Calculated properties

1. alpha-Bi<sub>2</sub>Te<sub>3</sub>, W<sub>i</sub>: DD-RSH-CAM (remark: this charge state isn't settled) nearest-neighbour W–Te distance, charge state +3 2.83 Å, nearest-neighbour W–Te distance, charge state +2 2.75 Å, nearest-neighbour W–Te distance, charge state 0 2.45 Å